First-principles data

crystal, symmetry, functional, band gap pressure coefficient [meV/GPa], theoretical band gap volume deformation potential [eV], theoretical direct-gap volume deformation potential aV [eV], logarithmic volume derivative of the magnetic moment, B [GPa]
Mn3S4, P-1, r2SCAN, -77.6, 4.11, 2.85, 0.27, 53.0